compound; system; method; remark; computed band gap (counting any defect levels) [eV]
monoclinic (P21/c) HfO2 with Gd on 6.25% of the cation sites and compensating vacancies on 1.56% of the O sites; clamped to the polar phase's (111) plane at +1% biaxial strain, in its own lowest orientation, one quasi-random Hf30Gd2O63 cell; LDA; "not checked against measurements; the monoclinic phase is strongly distorted; 4f levels left out"; 3.97